DFT results

Q: What does DFT-PBEsol give for one Al adatom at the triangular-microfaceted B step of the Au(111) surface (remark: the adatom is metastable, as it's lower once it enters or rearranges the surface)?
A: The total-energy difference, adatom at the base of the step minus adatom on the terrace is -0.760 eV.

Q: What does r²SCAN+rVV10 give for a lone Zn adatom at a square-microfaceted A step on Ir(111)?
A: The total-energy difference, adatom at the base of the step minus adatom on the terrace is -1.158 eV.

Q: What does RPBE give for a lone Pt adatom at a square-microfaceted A step on Hf(0001) (remark: the program warned about an electronic state; the slab's magnetism may be an artefact)?
A: The total-energy difference, adatom at the base of the step minus adatom on the terrace is -0.365 eV.

Task: estimate the RPBE result for Mn adatom at a close-packed Ag(100) step.
Answer: total-energy difference, adatom at the base of the step minus adatom on the terrace -0.306 eV